rev-vdW-DF2//r²SCAN+rVV10 predicts that the ligand transfer F* + SiCl2(CH3)2 → Cl* + SiFCl(CH3)2, which hands Cl to a top Ca atom (originally bonded to 7 F) on CaF2(111) (periodic surface cell, 1.52 nm² in area) (remark: not checked against measurements) has an adsorption energy before reaction (negative if bound) of -0.36 eV, a reaction energy (from the separated reactants to the separated products) of -0.54 eV, a reaction energy (from the separated reactants to the adsorbed products, before desorption) of -0.94 eV and a desorption energy of the gaseous product of 0.40 eV. ωB97M-V/SMD//B3LYP-D4 predicts that the first transition state in the aqueous cleavage of the Sn-O bond of Sn(CH3)(OH)2-OSn(OH)2CH3 (a cluster model of a tin-oxo resist) by oxalic acid (3 further explicit waters, etchant at 1 mol/L, a path on which the metal first binds the new group; at this point: Sn-O forms) has a Sn-O Wiberg bond order (bond to the leaving group) of 0.44, an intrinsic atomic orbital charge on the central Sn of 1.84 e, an intrinsic atomic orbital charge on the leaving O of -0.82 e and a Sn-O Wiberg bond order (forming bond) of 0.17.